First-principles data

Crystal, Symmetry, Theory, Average interlayer spacing [Å]
Hf2ZrV2Se10, C2/m, r²SCAN+D3(BJ), 6.117
monoclinic Sb2CrS6, "C2/m, no. 12", r²SCAN+rVV10, 5.857
V2Sn2S5Se3, Cm, r²SCAN+D3(BJ), 5.874
monoclinic Sn3NbS8, "P2/m, no. 10", r²SCAN+D3(BJ), 5.880